Computed values

[transition-state theory on RPBE//r2SCAN+rVV10] low-cristobalite SiO2(101) with 4.9 single silanol groups per square nanometre, reaction O-Co(C5H5)* + H2O2 → O-Co(OOH)* + CpH (co-reactant's ligand exchange; following O-H* + CoCp2 → O-Co(C5H5)* + CpH; the grafted Co is bonded to one O and one OH of the surface), A = 1.63 nm² per surface cell (remark: r2SCAN+rVV10 missed its lab check on barriers; a lower path may exist; a spin crossing wasn't calculated; the reference surface isn't in its lowest form; the reference surface relaxed to a lower form; the surface rearranged as it relaxed): log₁₀ of the rate of crossing the barrier from the gas, per free site, in s⁻¹, at p = 1 Torr and T = 100 °C = -5.1, log₁₀ of the rate of crossing the barrier from the gas, per free site, in s⁻¹, at p = 1 Torr and T = 200 °C = -3.7, log₁₀ of the rate of crossing the barrier from the gas, per free site, in s⁻¹, at p = 1 Torr and T = 300 °C = -2.9, log₁₀ of the rate of crossing the barrier from the gas, per free site, in s⁻¹, at p = 1 Torr and T = 400 °C = -2.2, base-10 logarithm of the rate constant (s⁻¹) at 100 °C, with the adsorbed state as the initial state = 0.2, base-10 logarithm of the rate constant (s⁻¹) at 200 °C, with the adsorbed state as the initial state = 3.1
[HSE06] 4H-silicon carbide, O-Al pair (O_C–Al_Si), 4H phase, S = 1/2 center at the C h site and Si k site, net charge 0 e, local symmetry close to C1: total net spin on aluminum atoms = 0.02 electrons, total net spin on carbon atoms = 0.20 electrons, total net spin on oxygen atoms = 0.11 electrons, total net spin on silicon atoms = 0.67 electrons
[r2SCAN+rVV10] As2Se3 glass, reaction As-Se + H2 → As-H + H-Se of one molecule with one As-Se bond, at one typical 2.42 Å bond of the attacked AsSe3 unit, leaving Se shared by 2 As with a bond angle of 91°, product-state values (remark: a learned potential made the glass; the attacked bond doesn't fully break): distance of the departing selenium atom from the attacked arsenic atom = 2.50 Å, d(As–H) between the attacked atom and the attacking atom from the molecule = 1.56 Å, d(H_attacking–H_transferred) = 3.91 Å, Se(leaving)–H(transferred) distance = 1.50 Å
[HSE06] α-alumina, N-Ga pair (N_O–Ga_Al), charge +2, spin 1/2, about C1 symmetry, nucleus: Ga with 5 O at 1.82 to 2.13 Å, part of the defect, 2.64 Å from the atom with the most spin (remark: the isotropic part lacks core polarization): gallium-69 hyperfine parameter along the principal axis of weakest coupling = -39.2 MHz, ⁶⁹Ga A-tensor eigenvalue of intermediate magnitude = -44.6 MHz, principal value of A(⁶⁹Ga) with the greatest magnitude = -45.7 MHz
[r2SCAN ΔSCF on r2SCAN+rVV10 geometries] amorphous HfO2 surface with OH at an areal density of 6.7 nm⁻², C atom (bonded to 3 H and C; one of 4 alike) of intact adsorbed SiH3(NiPr2), surface coverage 0.84 nm⁻² (remark: not checked against measurements; one small patch, and a learned potential made the glass): chemical shift ΔEb of the carbon 1s binding energy relative to carbon bonded to 3 hydrogen atoms and to carbon in SiH3(NiPr2) vapour = -0.48 eV, initial-state C 1s CLS vs. C with 3 H and one C as nearest neighbors in SiH3(NiPr2) vapor = 0.26 eV
[PBEsol on HSE06 geometries] w-aluminum nitride, Zr-Hf pair (Zr_Al–Hf_Al), +1 charge state, S = 1/2, symmetry close to C1: total net spin on aluminum atoms = 0.15 electrons, total net spin on hafnium atoms = 0.24 electrons, total net spin on nitrogen atoms = 0.31 electrons, total net spin on zirconium atoms = 0.30 electrons
[r²SCAN] amorphous In-Ga-Zn oxide (In:Ga:Zn = 2:1:3), O atom (bonded to 1 In, 1 Ga and 2 Zn; 3.16 Å from the defect) at an O vacancy with two H 3.6 and 3.9 Å away (charge +2; as one H on metal and a hydroxyl; the missing O was bonded to 1 In and 3 Zn; the metals nearest to the vacant site are Zn at 1.7 Å, Zn at 2.2 Å, Zn at 2.2 Å, In at 2.5 Å and Zn at 3.0 Å) (remark: such values missed their lab check; a learned potential made the glass): ¹⁷O quadrupolar coupling constant C_Q = 2.09 MHz, η (EFG) = 0.36
[GGA-PBEsol] boundary diffusion of Ag in hcp Ru along the (10-11)[1-210] symmetric tilt boundary (remark: the same calculation in r2SCAN missed its lab check): activation energy Q for diffusion parallel to [1-210], incl. any defect formation = 3.86 eV, activation energy Q for diffusion parallel to [10-1-2], incl. any defect formation = 4.52 eV, activation energy in the easiest direction minus the bulk value = -1.25 eV, activation enthalpy of s·δ·Dgb relative to volume diffusion, lowest-energy direction = -1.54 eV